According to GGA-PBEsol, CsLuZnF6 (P312) has a volume per atom of 19.5 Å^3/atom.
At the r²SCAN level, TaPt (Pmma) shows a bulk modulus B_0 of 264 GPa.
According to DFT-LDA, Ni2VAl (Fm-3m) has a volume per atom of 11.5 Å^3/atom.
At the HSE level, Pd5Cu3 (P4/mmm) shows a volume per atom of 13.9 Å^3/atom.
At the r²SCAN level, a 2D form of VCl3 (in the unit cell of TiCl3) shows a work function of 6.51 eV.
At the MACE-MPA-0+D3(BJ) (machine-learned potential) level, La2LuAlO6 (I4/m) shows a heat of formation of -3.64 eV atom⁻¹.
At the HSE level, Y2CN2O2 (P63/mmc) shows a calculated smallest direct gap of 5.222 eV.
At the HSE level, M-Nb2O5 (I4/mmm) shows a cell parameter a of 20.39 Å, a cell length c of 3.786 Å, a ρ_calc of 4.486 g/cm³, a mean nearest-neighbour distance of 1.847 Å, a d_min(O–first shell) of 1.759 Å and a d_max from O to its first coordination shell of 2.011 Å. Experimentally, it has a = 20.44, c = 3.832 Å (M, X-ray powder diffraction) and a density of 4.4 g/cm³ (M, X-ray density).
According to r2SCANh, In3Al3Sb4As2 (P3m1) has a calculated smallest direct gap of 0.226 eV.
According to PET-MAD-S 1.6 (machine-learned potential), HfZrAg (Immm) has a volume per atom of 20.9 Å^3/atom.
At the GGA-PBEsol level, VNi (P4/mmm) shows a heat of formation of -0.21 eV atom⁻¹.
At the DFT-LDA level, ordered Hf0.8Zr0.2Ag (P4/mmm) (remark: doubtful) shows a DOS near E_F (about ±0.2 eV) of 0.989 states/eV per atom.
According to SevenNet-l3i5+D3(BJ) (machine-learned potential), In2Ga4SeS5 (Cm) (+5.4% shear deformation between [010] and [100]) has an energy relative to the unstrained structure of 2.187 meV/atom and a shearing stress of 0.544 GPa.
According to WC, ZrGeSiN4 (Imma) (ε_biax = +1% in the (001) plane) has a calculated smallest direct gap of 0.333 eV.
According to optPBE-vdW, Ti2VS4Te2 (P3m1) (in the unit cell of W2VS4Te2) has a DOS near E_F (about ±0.2 eV) of 0.560 states/eV per atom, a spin polarization ratio near the Fermi energy of -0.88 % and a largest atomic spin magnetic moment of 0.727 μ_B.
According to r²SCAN, Y2Pt (Pnma) (ε_biax = +2% in the (100) plane) has a DOS near E_F (about ±0.4 eV) of 0.894 states/eV per atom, an energy relative to the unstrained structure of 6.975 meV/atom and a direction-averaged in-plane stress σ_ip (positive for tension) of 2.220 GPa.
At the HISS level, MnCoNi2Al4 (P4/mmm) shows a DOS near E_F (about ±0.2 eV) of 0.311 states/eV per atom.
At the PET-OMat-S (machine-learned potential) level, TiAl5TaRe2 (Cm) shows a polycrystalline shear modulus in the Voigt-Reuss-Hill approximation of 62.48 GPa, an aggregate Young's modulus Y (VRH) of 164.5 GPa, an isotropic Poisson ratio (VRH) of 0.316, a longitudinal sound speed in the polycrystalline material of 5.148 km/s, a transverse sound velocity v_t of the polycrystalline aggregate of 2.668 km/s and a θ_D from elastic constants of 356.8 K.
At the MACE-MPA-0 (machine-learned potential) level, AgCu2 (Cmcm) shows a bulk modulus B_0 of 106 GPa.
According to GGA-PBEsol, TaNb2VN4 (Pmm2) (ε_biax = +2% in the (001) plane) has an energy relative to the unstrained structure of 18.53 meV/atom and a direction-averaged in-plane stress σ_ip (positive for tension) of 14.52 GPa.
At the vdW-DF-cx level, NiTi (P-3) shows a DOS near E_F (about ±0.4 eV) of 1.212 states/eV per atom.
At the r²SCAN level, HfTi2VO8 (C222) (ε_biax = +0.8% in the (100) plane) shows a net magnetic moment μ of 0.08 Bohr magnetons per atom.
At the SCAN level, W4BC (P2/c) shows a DOS near E_F (about ±0.4 eV) of 0.418 states/eV per atom.
At the mBEEF level, Sn3SeTe2 (I4/mmm) (under 3 GPa) shows a volume per atom of 28.5 Å^3/atom.